SbH3 adsorbed on α-cristobalite SiO2(101) with 4.9 single silanols per nm², coverage 0.61 per nm², intact
functional: rev-vdW-DF2//r²SCAN+rVV10
remark: the same calculation in r2SCAN+rVV10 missed its lab check
energy of adsorption, negative when adsorption is favorable: -0.22 eV

EtNH2 adsorbed on Si(100)-(2×1), with one Cl on each dimer atom, adsorbed as the whole molecule, 0.85 per square nanometre
functional: HSE06-D3//r²SCAN+rVV10
remark: not checked against measurements
energy of adsorption, negative when adsorption is favorable: -0.49 eV